Calculated properties

1. P-3m1 SrMg2Sb2(10-11) on P21/c Bi2O3(010): r2SCAN+rVV10 work of separation per unit area 0.72 J/m², d_min (film–substrate) 1.91 Å, dipole-induced potential shift at the interface 0.22 eV
2. L12 NbIr3(110)/rhombohedral LaAlO3(10-14): r2SCAN+rVV10 (remark: this method failed a lab check: work of separation) work of separation per unit area 2.51 J/m²
3. VIr/ZnO(0001) metal-semiconductor junction: r²SCAN interfacial energy per unit area (γ_int) -0.73 J/m²
4. P63/mmc Cd(0001) on Fm-3m ZrO2(111): r2SCAN+rVV10 with HSE06 band edges (remark: this method failed a lab check: a barrier's change between two metals on one substrate) n-type Schottky barrier 0.77 eV, p-type Schottky barrier 4.23 eV
5. trigonal Ca(OH)2(0001)/fcc Al(111): r2SCAN+rVV10 (remark: this method missed its lab check) film ε_∞,zz (z along the surface normal) 2.49
6. Pm-3m SrTiO3(110) on P-4m2 InGaSb2(100) [zincblende (110)]: r2SCAN+rVV10 work of separation per unit area 0.55 J/m², d_min (film–substrate) 1.90 Å, dipole-induced potential shift at the interface -0.43 eV
7. HfNi2Ga/Cd2SeTe(001) metal-semiconductor junction: r2SCAN with HSE06 band edges (remark: this method failed its lab check) n-type Schottky barrier -0.11 eV, p-type Schottky barrier 1.20 eV
8. Sn(100) in contact with YAlO3(100) (orthorhombic perovskite type): r2SCAN+rVV10 (remark: this method failed a lab check: a work of adhesion's change between two substrates) interface separation energy 0.67 J/m², adhesion work (no more than twice the surface energy of the metal) 0.67 J/m², contact angle 83 degrees